Calculated properties

α-cristobalite SiO2 (101) with silanol number αOH = 4.9 nm⁻² (single silanols), surface O atom (bonded to H and Si, and to Zn of the adsorbate; 0.1 Å above the adsorbate-free surface's top heavy atom) beside the adsorbed product of the step O-ZnCl* + H → O-Zn* + HCl (earlier: ZnCl2 binds at O-H and loses Cl as HCl), coverage 0.61 per nm² | PBEsol ΔSCF on r2SCAN+rVV10 geometries (remark: its lab check passed, but had no case like this; the product may have lower forms) | core-level O 1s binding energy (from the vacuum level of the adsorbate-free surface, calibrated to one measured line) 539.42 eV | core-level O 1s binding-energy shift (relative to the substrate's own line) 1.48 eV
clean (010)-oriented NiSi surface (Pnma convention, b shorter than a and c), O atom (bonded to C and Ti) of intact adsorbed Ti(OiPr)4, coverage 0.44 per nm² | PBEsol ΔSCF on r2SCAN+rVV10 geometries (remark: its lab check passed, but had no case like this; the thin slab distorts; the surface is metastable, as it has a lower form; partly dissociated, with a bond stretched by over 18%) | core-level O 1s binding energy (from the Fermi level, calibrated to one measured line) 531.88 eV
surface-hydroxylated m-HfO2(-111) (2.3 OH_t and 2.3 OH_br per nm²), O atom (in HOZn; bonded to H and Zn, and to Hf of the surface) of the adsorbed product of the step O-ZnEt* + H2O → O-Zn(OH)* + C2H6 (earlier: ZnEt2 binds at O-H and loses Et as C2H6), coverage 0.76 per nm² | r2SCAN ΔSCF on r2SCAN+rVV10 geometries (remark: its lab check passed, but had no case like this; the product may have lower forms) | core-level O 1s binding energy (from the vacuum level of the adsorbate-free surface, calibrated to one measured line) 536.82 eV | core-level O 1s binding-energy shift (relative to the substrate's own line) 1.61 eV | initial-state part of the O 1s shift (relative to the substrate's own line) 0.51 eV | final-state (screening) part of the O 1s shift (relative to the substrate's own line) 1.10 eV
hydroxylated MgO(111), with 13.1 bridging OH per nm², O atom (bonded to Mo; accepting an H bond from O; one of 2 alike) of intact adsorbed MoO2Cl2, coverage 1.09 per nm² | PBEsol ΔSCF on r2SCAN+rVV10 geometries (remark: its lab check passed, but had no case like this; a bond of the surface opens; less sure, as electrons probably drifted into a level that the hole pulls down) | core-level O 1s binding energy (from the vacuum level of the adsorbate-free surface, calibrated to one measured line) 534.33 eV | core-level O 1s binding-energy shift (relative to the substrate's own line) 1.97 eV
hydroxylated α-Al2O3(0001) termination with 15.3 μ-OH/nm², surface O atom (bonded to H and Al, and to Nb of the adsorbate; donating an H bond to O; 0.8 Å above the adsorbate-free surface's top heavy atom) beside intact adsorbed NbCl5, coverage 0.73 per nm² | PBEsol ΔSCF on r2SCAN+rVV10 geometries (remark: its lab check passed, but had no case like this; a bond of the surface opens) | core-level O 1s binding energy (from the vacuum level of the adsorbate-free surface, calibrated to one measured line) 535.72 eV | core-level O 1s binding-energy shift (relative to the substrate's own line) 1.38 eV
(0001) face of wurtzite-structure ZnO after hydroxylation, carrying 5.6 OH bridges per nm², surface O atom (bonded to H and Zn, and to Zn of the adsorbate; donating an H bond to O; 0.6 Å above the adsorbate-free surface's top heavy atom) beside intact adsorbed ZnEt2, coverage 0.92 per nm² | PBEsol ΔSCF on r2SCAN+rVV10 geometries (remark: its lab check passed, but had no case like this; the slab has an unscreened polarization field; the slab's own field lowers the top's lines by roughly 0.2 eV against the substrate's; at best metastable, as a reacted form is lower; a bond of the surface opens) | core-level O 1s binding energy (from the vacuum level of the adsorbate-free surface, calibrated to one measured line) 533.94 eV | core-level O 1s binding-energy shift (relative to the substrate's own line) 0.42 eV
pristine (-111) facet of m-ZrO2, O atom (bonded to C, and to Zr of the surface; O-C 1.17 Å, O-surface Zr 2.43 Å; one of 2 alike) of intact adsorbed W(CO)6, coverage 0.75 per nm² | HSE06 ΔSCF on r2SCAN+rVV10 geometries (remark: its lab check passed, but had no case like this) | core-level O 1s binding energy (from the vacuum level of the adsorbate-free surface, calibrated to one measured line) 537.88 eV | core-level O 1s binding-energy shift (relative to the substrate's own line) 2.70 eV
amorphous SiO2 between TaN(001) electrodes with 4.0 more O per nm², added O atom (bonded to 4 Ta at 2.04 to 2.10 Å; 3.3 Å into the electrode from the electrode's outer plane) at interstitial O (3.3 Å into the electrode from the electrode's outer plane) in a stack | LAK ΔSCF on r2SCAN geometries (remark: atoms' shifts narrowly missed their lab check; one small model of the interface; includes a wider rearrangement of the stack) | core-level O 1s binding energy (from the Fermi level, calibrated to one measured line) 531.10 eV
clean β-Ga2O3(010) surface, surface O atom (bonded to 2 Ga, and to Al of the adsorbate; level with the adsorbate-free surface's top heavy atom) beside reacted AlMe2Cl (split into CH3AlCl (on Ga and O) and CH3 (on Ga)), coverage 0.73 per nm² | PBEsol ΔSCF on r2SCAN+rVV10 geometries (remark: its lab check passed, but had no case like this; the surface is metastable, as it has a lower form; other products may be lower) | core-level O 1s binding energy (from the vacuum level of the adsorbate-free surface, calibrated to one measured line) 536.84 eV | core-level O 1s binding-energy shift (relative to the substrate's own line) 0.42 eV
Si0.5Ge0.5(100), with OH on each dimer's Si and H on its Ge, on alternate sides of the row, O atom (in O3Ru; bonded to Ru) of reacted RuO4 (split into O2Ru (on Ge and Si), O (on Si) and O (on Ge and Si)), coverage 0.82 per nm² | HSE06 ΔSCF on r2SCAN+rVV10 geometries (remark: its lab check passed, but had no case like this; one random arrangement of the alloy; other products may be lower; less sure, as electrons probably drifted into a level that the hole pulls down) | core-level O 1s binding energy (from the vacuum level of the adsorbate-free surface, calibrated to one measured line) 534.72 eV
Ru(0001), with a full layer of H in fcc hollows, O atom (in C8H21HfO4; bonded to C and Hf; O-C 1.41 Å, O-Hf 1.94 Å; one of 2 alike) of reacted Hf(OEt)4 (turned into C8H21HfO4 (with H from the slab, on Ru)), coverage 0.63 per nm² | PBEsol ΔSCF on r2SCAN+rVV10 geometries (remark: its lab check passed, but had no case like this; other products may be lower) | core-level O 1s binding energy (from the Fermi level, calibrated to one measured line) 530.81 eV
GaN(0001) surface with 3/4 of the topmost Ga atoms terminated by OH and the remaining 1/4 by H2O, surface O atom (bonded to H and Ga, and to Al of the adsorbate; donating an H bond to O; level with the adsorbate-free surface's top heavy atom; one of 2 alike) beside the adsorbed product of the step O-H* + AlMe3 → O-AlMe2* + CH4, coverage 0.95 per nm² | PBEsol ΔSCF on r2SCAN+rVV10 geometries (remark: its lab check passed, but had no case like this; the slab has an unscreened polarization field; the surface is metastable, as it has a lower form; the slab's own field lowers the top's lines by roughly 0.2 eV against the substrate's; the product may have lower forms) | core-level O 1s binding energy (from the vacuum level of the adsorbate-free surface, calibrated to one measured line) 536.91 eV